{"compound": "gas-phase dissociative electron attachment e⁻ + Mg(NMe2)2 → Mg(NMe2) + NMe2⁻", "method": "r²SCAN-D4//ωB97X-D3(BJ)", "remark": "not checked against measurements", "thermochemical onset at 0 K [eV]": 2.14}
{"compound": "reaction RuO(OH)(g) + e⁻ → RuO(g) + OH⁺(g) + 2e⁻", "method": "ωB97M-V//ωB97X-D3(BJ)", "remark": "not checked against measurements; a ground state's spin is unsure", "thermochemical onset at 0 K [eV]": 16.85}
{"compound": "process TaBr2(g) + e⁻ → TaBr(g) + Br⁺(g) + 2e⁻", "method": "B2GP-PLYP-D3(BJ)//ωB97X-D3(BJ)", "remark": "not checked against measurements; includes a large, rough spin-orbit shift; a ground state's spin is unsure; spin-contaminated", "thermochemical onset at 0 K [eV]": 16.23}
{"compound": "electron-induced ion-pair dissociation of gaseous Mo(CO)(PH3) into PH3⁺ and Mo(CO)⁻", "method": "CCSD(T)//ωB97X-D3(BJ)", "remark": "not checked against measurements; some of this molecule's thresholds have a large triples correction; a ground state's spin is unsure; the neutral has a lower form", "thermochemical onset at 0 K [eV]": 9.95}
{"compound": "Ni⁻ formation via the gas-phase ion-pair process Ni(CO) + e → Ni⁻ + CO⁺ + e", "method": "B2GP-PLYP-D3(BJ)//ωB97X-D3(BJ)", "remark": "not checked against measurements; the double hybrid and the other functionals disagree", "thermochemical onset at 0 K [eV]": 15.84}
{"compound": "gas-phase dissociative electron attachment e⁻ + Te(OEt)2 → Te(OEt) + OEt⁻", "method": "PBE0-D3(BJ)//ωB97X-D3(BJ)", "remark": "not checked against measurements", "thermochemical onset at 0 K [eV]": 0.74}
{"compound": "dissociative electron attachment to gas-phase MoOF3 yielding F⁻ and MoOF2", "method": "B2GP-PLYP-D3(BJ)//ωB97X-D3(BJ)", "remark": "not checked against measurements", "thermochemical onset at 0 K [eV]": 1.32}
{"compound": "gas-phase dissociative ionization e⁻ + Me2SO → CH3S(O)CH2⁺ (rearranged) + H + 2 e⁻", "system": "parent molecule: dimethyl sulfoxide", "method": "B2GP-PLYP-D3(BJ)//ωB97X-D3(BJ)", "remark": "not checked against measurements", "thermochemical onset at 0 K [eV]": 11.46}
{"compound": "the gas-phase dissociative electron attachment e⁻ + AuMe(NH3) → Au(NH3) + CH3⁻", "method": "PBE0-D3(BJ)//ωB97X-D3(BJ)", "remark": "not checked against measurements", "thermochemical onset at 0 K [eV]": 3.36}
{"compound": "dissociative electron capture by gaseous ReOF4 to give ReF4⁻ and atomic oxygen", "method": "B2GP-PLYP-D3(BJ)//ωB97X-D3(BJ)", "remark": "not checked against measurements; a ground state's spin is unsure", "thermochemical onset at 0 K [eV]": 3.43}
{"compound": "dissociative electron capture by gaseous SeHBr to give SeBr⁻ and atomic hydrogen", "method": "B2GP-PLYP-D3(BJ)//ωB97X-D3(BJ)", "remark": "not checked against measurements", "thermochemical onset at 0 K [eV]": 0.49}
{"compound": "gas-phase dissociative ionization e⁻ + SiCl3(OMe) → SiCl3⁺ + OCH3 + 2 e⁻", "method": "ωB97M-V//ωB97X-D3(BJ)", "remark": "not checked against measurements", "thermochemical onset at 0 K [eV]": 12.78}
{"compound": "the gas-phase ion-pair formation e⁻ + ScH(NHMe)2 → Sc(NHMe)2⁺ + H⁻ + e⁻", "method": "B2GP-PLYP-D3(BJ)//ωB97X-D3(BJ)", "remark": "not checked against measurements", "thermochemical onset at 0 K [eV]": 8.11}
{"compound": "dissociative electron capture by gaseous MoClBr3 to give MoBr3⁻ and atomic chlorine", "method": "r²SCAN-D4//ωB97X-D3(BJ)", "remark": "not checked against measurements", "thermochemical onset at 0 K [eV]": 1.17}
{"compound": "gas-phase dissociative ionization e⁻ + GeCl2(OMe2) → GeCl2 + Me2O⁺ + 2 e⁻", "method": "PBE0-D3(BJ)//ωB97X-D3(BJ)", "remark": "not checked against measurements", "thermochemical onset at 0 K [eV]": 10.24}
{"compound": "gas-phase dissociative ionization e⁻ + SiH(OMe)3 → SiH(OMe)2⁺ + OCH3 + 2 e⁻", "method": "r²SCAN-D4//ωB97X-D3(BJ)", "remark": "not checked against measurements", "thermochemical onset at 0 K [eV]": 11.35}